First-principles data

According to DFT (PBEsol), HfO3Sn (R3m, no. 160) (-4.5% biaxial strain in the (0001) plane) has a lowest zone-center optical phonon frequency (negative if imaginary) of 133.0 cm⁻¹, a one-third of the trace of the high-frequency dielectric tensor of 6.016, a zero-frequency electronic refractive index (directional average) of 2.453 and a Δn (n_e − n_o) of -0.039.